AM05 predicts that an isolated sheet of InSe (biaxial in-plane strain ε = +1%) has an energy relative to the unstrained cell of 1.388 meV/atom and a mean in-plane stress, positive in tension of 0.613 N/m.
SevenNet-l3i5 (machine-learned potential) predicts that Ti2SeS in Pmm2, no. 25 (+1.2% (010) biaxial strain) has an energy relative to the unstrained cell of 3.313 meV/atom and a mean in-plane stress, positive in tension of 2.681 GPa.
GGA-PBEsol predicts that MgZnHf2O6 in R3 (-0.5% biaxial strain in the (11-20) plane) has an energy relative to the unstrained cell of 0.613 meV/atom and a mean in-plane stress, positive in tension of -1.503 GPa.
rigid-ion Morse (force field) gives brookite TiO2 in Pbca, no. 61 (under biaxial strain of -4.5% in the (001) plane, other dimensions fixed) an energy relative to the unstrained cell of 74.48 meV/atom and a mean in-plane stress, positive in tension of -27.02 GPa.